Calculated properties

[r2SCAN shifted to the HSE06 gap] BaB2O4 (R3c): static index of refraction (electronic only) = 1.63, clamped-ion dielectric permittivity ε(∞) = 2.66, n(589 nm) = 1.64, long-wavelength refractive-index anisotropy = 0.089, birefringence at 589 nm = 0.093, Abbe number Vd = 67 [experiment: refractive index = 1.66 (β, single crystal), size of the birefringence = 0.113 (β, single crystal, at 1014 nm)]
[r2SCAN shifted to the HSE06 gap] lithium chromium neptunium sulfide Li3Cr2NpS6 (C2/m): static index of refraction (electronic only) = 2.77, clamped-ion dielectric permittivity ε(∞) = 7.67, n(589 nm) = 2.82, long-wavelength refractive-index anisotropy = 0.451, birefringence at 589 nm = 0.662, threshold energy for direct absorption of 1 per micrometer = 1.65 eV
[r2SCAN+rVV10 shifted to the HSE06 gap] C4H6S3 (P21/c): static index of refraction (electronic only) = 1.97, clamped-ion dielectric permittivity ε(∞) = 3.86, n(589 nm) = 2.06, long-wavelength refractive-index anisotropy = 0.155, birefringence at 589 nm = 0.188, Abbe number Vd = 12
[r2SCAN+rVV10 shifted to the HSE06 gap] CH7N5O3 (P-1): static index of refraction (electronic only) = 1.62, clamped-ion dielectric permittivity ε(∞) = 2.63, n(589 nm) = 1.64, long-wavelength refractive-index anisotropy = 0.295, birefringence at 589 nm = 0.315, Abbe number Vd = 44
[r2SCAN shifted to the HSE06 gap] K2PbP2O7 (P-1): static index of refraction (electronic only) = 1.71, clamped-ion dielectric permittivity ε(∞) = 2.91, n(589 nm) = 1.73, long-wavelength refractive-index anisotropy = 0.026, birefringence at 589 nm = 0.028, Abbe number Vd = 45
[r2SCAN shifted to the HSE06 gap] RhPS (Pca21): static index of refraction (electronic only) = 3.71, clamped-ion dielectric permittivity ε(∞) = 13.8, n(589 nm) = 4.34, long-wavelength refractive-index anisotropy = 0.017, birefringence at 589 nm = 0.068, threshold energy for direct absorption of 1 per micrometer = 2.52 eV
[r2SCAN shifted to the HSE06 gap] lithium zirconium cobalt germanide LiZrCoGe (F-43m): static index of refraction (electronic only) = 4.10, clamped-ion dielectric permittivity ε(∞) = 16.8, n(589 nm) = 5.15, threshold energy for direct absorption of 1 per micrometer = 2.44 eV, calculated optical absorption onset relative to Eg = 0.72 eV, threshold energy for direct absorption of 10 per micrometer = 2.50 eV
[r2SCAN shifted to the HSE06 gap] strontium molybdenum oxide Sr3MoO6 (P21/c): static index of refraction (electronic only) = 2.08, clamped-ion dielectric permittivity ε(∞) = 4.32, n(589 nm) = 2.16, long-wavelength refractive-index anisotropy = 0.021, birefringence at 589 nm = 0.025, Abbe number Vd = 18
[r2SCAN+rVV10 shifted to the HSE06 gap] thallium scandium uranium sulfide Tl3Sc3US8 (R-3m): static index of refraction (electronic only) = 2.53, clamped-ion dielectric permittivity ε(∞) = 6.40, n(589 nm) = 2.84, long-wavelength refractive-index anisotropy = 0.028, birefringence at 589 nm = 0.320, threshold energy for direct absorption of 1 per micrometer = 2.11 eV
[r2SCAN shifted to the HSE06 gap] copper uranium sulfide Cu2U3S7 (P63): static index of refraction (electronic only) = 3.31, clamped-ion dielectric permittivity ε(∞) = 10.9, n(589 nm) = 3.29, long-wavelength refractive-index anisotropy = 0.237, birefringence at 589 nm = 0.254, threshold energy for direct absorption of 1 per micrometer = 1.37 eV
[r2SCAN+rVV10 shifted to the HSE06 gap] Cs5AuPoO2 (P4/mmm): static index of refraction (electronic only) = 1.94, clamped-ion dielectric permittivity ε(∞) = 3.76, n(589 nm) = 2.04, long-wavelength refractive-index anisotropy = 0.103, birefringence at 589 nm = 0.152, threshold energy for direct absorption of 1 per micrometer = 2.64 eV
[r2SCAN+rVV10 shifted to the HSE06 gap] RhSeBr (C2/m): static index of refraction (electronic only) = 3.08, clamped-ion dielectric permittivity ε(∞) = 9.49, n(589 nm) = 3.84, long-wavelength refractive-index anisotropy = 0.465, birefringence at 589 nm = 0.528, threshold energy for direct absorption of 1 per micrometer = 1.99 eV
[r2SCAN+rVV10 shifted to the HSE06 gap] mercury tantalum iodide HgTaI6 (C2/m): static index of refraction (electronic only) = 3.28, clamped-ion dielectric permittivity ε(∞) = 10.7, long-wavelength refractive-index anisotropy = 1.868, birefringence at 589 nm = 2.885, threshold energy for direct absorption of 1 per micrometer = 1.25 eV, calculated optical absorption onset relative to Eg = 0.05 eV
[r2SCAN+U shifted to the HSE06 gap] barium calcium nickel fluoride Ba2CaNi3F12 (R-3m): static index of refraction (electronic only) = 1.54, clamped-ion dielectric permittivity ε(∞) = 2.37, n(589 nm) = 1.55, long-wavelength refractive-index anisotropy = 0.010, birefringence at 589 nm = 0.010, Abbe number Vd = 76
[r2SCAN shifted to the HSE06 gap] Zn3SeS2 (Cc): static index of refraction (electronic only) = 2.35, clamped-ion dielectric permittivity ε(∞) = 5.51, n(589 nm) = 2.46, long-wavelength refractive-index anisotropy = 0.000, birefringence at 589 nm = 0.001, Abbe number Vd = 16
[r2SCAN shifted to the HSE06 gap] BaSi(PO4)2 (C2/m): static index of refraction (electronic only) = 1.64, clamped-ion dielectric permittivity ε(∞) = 2.68, n(589 nm) = 1.65, long-wavelength refractive-index anisotropy = 0.028, birefringence at 589 nm = 0.029, Abbe number Vd = 86